{"compound": "IrPTe", "space_group": "P21/c", "system": "(001) surface, 12.1 Å film", "method": "LDA", "remark": "doubtful: it includes the strain energy of another functional's geometry", "surface energy γ [J m⁻²]": 1.22}
{"compound": "D022 WNi₃(100) surface", "system": "7.1-Å-thick slab", "method": "HISS+SOC", "remark": "doubtful: it includes the strain energy of another functional's geometry", "surface energy γ [J m⁻²]": 2.93}
{"compound": "TiAu₃Zn₂(110) surface", "space_group": "#123", "system": "8.6-Å-thick slab", "method": "PET-OMat-S (machine-learned potential)", "surface energy γ [J m⁻²]": 0.99}
{"compound": "MoNiCu₂(110) surface", "space_group": "#99", "system": "5.5-Å-thick slab", "method": "r2SCAN", "surface energy γ [J m⁻²]": 2.40}
{"compound": "CaHgBr₂(11-20) surface", "space_group": "#166", "system": "14.5-Å-thick slab", "method": "HSE12s+SOC", "remark": "doubtful: it includes the strain energy of another functional's geometry", "surface energy γ [J m⁻²]": 0.24}
{"compound": "BaCa4Te5", "space_group": "C2/m", "system": "(110) surface, 8.6 Å film", "method": "PBEsol", "surface energy γ [J m⁻²]": 0.71}
{"compound": "TiMoSn(110) surface", "space_group": "#139", "system": "8.9-Å-thick slab", "method": "SevenNet-0 (machine-learned potential)", "surface energy γ [J m⁻²]": 1.29}
{"compound": "CrB-type VB", "space_group": "Cmcm", "system": "(100) surface, 4.5 Å film", "method": "r2SCAN", "surface energy γ [J m⁻²]": 4.60}
{"compound": "bismuth phosphate(100) surface", "space_group": "#63", "system": "10.5-Å-thick slab", "method": "HSE06", "surface energy γ [J m⁻²]": 0.45}
{"compound": "MnFe₂Ni(110) surface", "space_group": "#99", "system": "3.4-Å-thick slab", "method": "HSE06", "remark": "doubtful: it includes the strain energy of another functional's geometry", "surface energy γ [J m⁻²]": 0.92}
{"compound": "IrIn2", "space_group": "Fm-3m", "system": "(110) surface, 11.2 Å film", "method": "optB88-vdW", "remark": "doubtful: it includes the strain energy of another functional's geometry", "surface energy γ [J m⁻²]": 1.07}
{"compound": "ordered GaAs₀.₅Sb₀.₅(100) surface", "space_group": "#4", "system": "11.4-Å-thick slab", "method": "BEEF-vdW", "remark": "doubtful: it includes the strain energy of another functional's geometry", "surface energy γ [J m⁻²]": 0.29}
{"compound": "NiAu₂Zn(110) surface", "space_group": "#99", "system": "8.1-Å-thick slab", "method": "r²SCAN+rVV10", "surface energy γ [J m⁻²]": 1.56}
{"compound": "HfAg", "space_group": "P4/nmm", "system": "(001) surface, 13.1 Å film", "method": "PBEsol", "surface energy γ [J m⁻²]": 2.86}
{"compound": "Li₂RaSiS₄(100) surface", "space_group": "#121", "system": "16.5-Å-thick slab", "method": "PBEsol", "surface energy γ [J m⁻²]": 0.47}
{"compound": "Sr4Mg3Ag", "space_group": "P4/mmm", "system": "(110) surface, 8.6 Å film", "method": "HSE06", "remark": "doubtful: it includes the strain energy of another functional's geometry", "surface energy γ [J m⁻²]": 0.50}
{"compound": "Ti₅CN₄(110) surface", "space_group": "#139", "system": "8.4-Å-thick slab", "method": "r²SCAN+rVV10", "surface energy γ [J m⁻²]": 1.83}
{"compound": "CaZr4Zn5", "space_group": "P4/mmm", "system": "(110) surface, 9.5 Å film", "method": "PET-OMat-S (machine-learned potential)", "surface energy γ [J m⁻²]": 1.21}
{"compound": "ordered In₀.₅Ga₀.₅As₀.₅Sb₀.₅(110) surface", "space_group": "#17", "system": "13.0-Å-thick slab", "method": "PBEsol+D3(BJ)", "remark": "doubtful: it includes the strain energy of another functional's geometry", "surface energy γ [J m⁻²]": 0.76}
{"compound": "ScPtIn₂(100) surface", "space_group": "#139", "system": "6.7-Å-thick slab", "method": "PBEsol", "surface energy γ [J m⁻²]": 1.06}
{"compound": "barium titanate(001) surface", "space_group": "#15", "system": "11.9-Å-thick slab", "method": "r²SCAN+D3(BJ)-ATM", "surface energy γ [J m⁻²]": 0.70}
{"compound": "Co₂Pd₂Ni(110) surface", "space_group": "#107", "system": "7.4-Å-thick slab", "method": "r2SCAN", "surface energy γ [J m⁻²]": 1.90}
{"compound": "Ga₂AlP₃(010) surface", "space_group": "#9", "system": "17.3-Å-thick slab", "method": "SCAN", "remark": "doubtful: it includes the strain energy of another functional's geometry", "surface energy γ [J m⁻²]": 1.02}
{"compound": "Sc₅Si₂Te₂(110) surface", "space_group": "#64", "system": "12.9-Å-thick slab", "method": "vdW-DF3-opt1", "remark": "doubtful: it includes the strain energy of another functional's geometry", "surface energy γ [J m⁻²]": 1.48}
{"compound": "Ag4Cu3", "space_group": "C2/m", "system": "(110) surface, 10.9 Å film", "method": "r2SCAN", "surface energy γ [J m⁻²]": 1.26}
{"compound": "SrFe₂P₂(101) surface", "space_group": "#139", "system": "10.7-Å-thick slab", "method": "r2SCAN", "remark": "doubtful: it includes the strain energy of another functional's geometry", "surface energy γ [J m⁻²]": 1.27}
{"compound": "MnFe₂Ni₃(100) surface", "space_group": "#12", "system": "11.1-Å-thick slab", "method": "PBEsol", "remark": "doubtful: the cells may be in different spin or electronic states, so their differences needn't come from the stated change", "surface energy γ [J m⁻²]": 2.98}
{"compound": "AgSnBi(110) surface", "space_group": "#107", "system": "11.9-Å-thick slab", "method": "BLYP", "remark": "doubtful: it includes the strain energy of another functional's geometry", "surface energy γ [J m⁻²]": 0.03}
{"compound": "Mg₄YAg(001) surface", "space_group": "#51", "system": "22.9-Å-thick slab", "method": "PET-MAD-S 1.6 (machine-learned potential)", "surface energy γ [J m⁻²]": 0.97}
{"compound": "CaZn2Si2", "space_group": "I4/mmm", "system": "(100) surface, 4.2 Å film", "method": "PET-MAD-S 1.6 (machine-learned potential)", "surface energy γ [J m⁻²]": 0.97}
{"compound": "Fe₂Co₂PtNi(10-10) surface", "space_group": "#164", "system": "14.0-Å-thick slab", "method": "WC", "remark": "doubtful: it includes the strain energy of another functional's geometry", "surface energy γ [J m⁻²]": 2.42}
{"compound": "BaPt2In", "space_group": "P63/mmc", "system": "(10-10) surface, 4.0 Å film", "method": "r2SCAN", "surface energy γ [J m⁻²]": 1.07}